DFT results

| Formula | Symmetry | System | Theory | Remark | Magnetic moment per atom [Bohr magnetons per atom] |
|---|---|---|---|---|---|
| VTiNbO₆ | Cm, #8 | - | GGA-PBE | - | 0.22 |
| CoAg | Cmmm, #65 | - | DFT-LDA | - | 0.84 |
| CoNiCuIn | F4̄3m, #216 | - | r2SCAN meta-GGA | - | 0.52 |
| Fe₇Si₄ | P6̄m2, #187 | keeping the Fe₇Ge₄ lattice | GGA-PBE | - | 1.12 |
| ZrMoMn₂Ru₄ | R3̄m, #166 | (0001) in-plane biaxial strain of +1.5% | GGA-PBEsol | - | 1.00 |
| CoCu | Cmme, #67 | - | GGA-PBE | - | 0.86 |
| Sb₂RuAlO₆ | C2/m, #12 | - | r2SCAN meta-GGA | - | 0.10 |
| Cd₃CuSn₂O₈ | Pm, #6 | - | GGA-PBE | - | 0.07 |
| TiNbFe₄ | F4̄3m, #216 | - | GGA-PBE | - | 0.87 |
| NiAs-type CrSb | - | (101̄0) in-plane biaxial strain of +1.2% | WC | - | 1.39 |
| VAsBr | - | 2D sheet, biaxial in-plane strain ε = +2% | GGA-PBE | doubtful: the smearing may have much effect on the result | 0.23 |
| SrGdFe₄O₇ | P2₁, #4 | - | PBE+U | - | 0.61 |
| TiTaO₄ | Cmmm, #65 | - | HSEsol | - | 0.16 |
| Na₂MnNiO₄ | I4̄m2, #119 | (100) biaxial strain, ε_∥ = -2.4%, ε_⊥ = 0 | GGA-PBE | - | 0.41 |
| LaMnFeGe₂ | I4̄m2, #119 | - | GGA-PBEsol | - | 0.52 |
| HfNb₂TiO₈ | Cmm2, #35 | (010) in-plane biaxial strain of +1.5% | DFT-LDA | - | 0.00 |